Calculated properties

We ran HSE on intermetallic Zr2OsCo (R-3m) (-3% isotropic strain within the (110) plane) (remark: not the ground state) and found that its density of states within about 0.4 eV of the Fermi energy is 0.396 states/eV per atom, its largest atomic spin magnetic moment is 1.846 μB, its E(ε) − E(0) is 32.48 meV/atom and its average of the two in-plane principal stresses (tension taken as positive) is -10.46 GPa.
We ran r²SCAN on PdPbI6 (palladium lead iodide) (R-3m) (remark: doubtful: the k-mesh, or the interpolation on it, may be too coarse) and found that its density of states within about 0.2 eV of the Fermi energy is 0.411 states/eV per atom.
When intermetallic Fe2Ni5Zn (I4/mmm) is calculated with HSE, the computed bandgap is 0.00 eV.
When intermetallic Co3Ni (I4/mmm) is calculated with TM, the net spin moment is 1.43 μB per atom.
When intermetallic TaTiCo3Cu (R3m) (uniaxial ε_[0001] = +2.4%, ε⊥ = 0) is calculated with r²SCAN, the computed bandgap is 0.00 eV.
When Fe3Cd2B2 (iron cadmium boride) (Cmmm) is calculated with MACE-MPA-0 (machine-learned potential) (remark: without LO-TO splitting), the maximum zone-center phonon frequency (no LO-TO splitting) is 871 cm^-1.
We ran PET-OMat-S (machine-learned potential) on ZrNb3Co (R3m) (remark: without LO-TO splitting) and found that its maximum zone-center phonon frequency (no LO-TO splitting) is 215 cm^-1.
We ran r²SCAN on CdAl4As2P2S (Pm) (ε_biax = +1.5% in the (001) plane, all other strains zero) and found that its E(ε) − E(0) is 5.584 meV/atom and its average of the two in-plane principal stresses (tension taken as positive) is 2.673 GPa.